DFT results

Formula  Symmetry  Method  Remark  Result
La2Mn4RhB4  Fmmm  DFT (PBEsol)  -  average DOS within approximately ±0.4 eV of the Fermi level 0.682 states/eV per atom; near-EF spin polarization -21.65 %; largest on-site spin moment 1.899 Bohr magnetons; mixing enthalpy with respect to Fmmm La2Mn5B4 and Fmmm La2Rh5B4 -21.62 meV atom⁻¹
Sr4FeSbO8  Cmmm  r2SCAN+rVV10  not the ground state  largest on-site spin moment 4.026 Bohr magnetons